HSE06@PBE gives a neutral sulfur-site vacancy (site 1 of 6) in InSb3S6 (space group Cm, no. 8) (30-atom cell) (remark: doubtful: the step to a band edge, which was taken from another method's bands, may not hold here) a calculated widest band gap in the vicinity of the Fermi level of 0.546 eV and a calculated HOMO-LUMO gap of 0.546 eV.
revPBE+D3(BJ) gives ordered GaTe0.5Se0.5 (space group P3m1, no. 156) a hole effective mass (harmonic mean over directions) of 0.150 m_e.
r2SCAN meta-GGA gives an ordered AlP0.5As0.5(11-20) slab (space group R3m, no. 160) (15.8 Å film) (remark: doubtful: it includes the strain energy of another functional's geometry) an E_surf of 0.94 J m⁻².
RPBE gives a neutral platinum-site vacancy in V6PtSi (space group Pm-3, no. 200) (32-atom cell, from the pure elements) (remark: doubtful: it includes the strain energy of another functional's geometry) an E_f of 4.19 eV.